Calculated properties

According to HSE06 on r2SCAN geometries, a Ga atom (bonded to 4 O at 1.82 to 1.87 Å) (the 2nd highest in coupling of 3 such) in amorphous InGaZnO4 of low density (5.24 g/cm³) (defect-free, quenched sample 4) (remark: such values missed their lab check; a learned potential made the glass) has a quadrupole coupling C_Q of ⁷¹Ga of 14.4 MHz.